DFT results

La2Rh3AuGa4 [P-4m2] by DFT-r2SCAN -> average Bader volume of La 21.5 Å³, average Bader volume of Rh 21.9 Å³, average Bader volume of Au 22.9 Å³, average Bader volume of Ga 15.3 Å³